DFT results

An In atom (bonded to 4 O and 1 H; to 6 O without the defect; 2.17 Å from the defect) at an O vacancy holding two H (charge 0; as two H on metals; the missing O was bonded to 2 In and 1 Ga; nearest metals Ga at 1.9 Å, In at 2.3 Å, In at 2.3 Å, In at 3.5 Å and Zn at 4.0 Å) in InGaZnO4 in a low-density amorphous state at 4.75 g/cm³ was studied in HSE06 on r²SCAN geometries (remark: such values missed their lab check, which had only other elements; a learned potential made the glass), where its ¹¹⁵In NMR quadrupolar coupling parameter C_Q equals 512 MHz.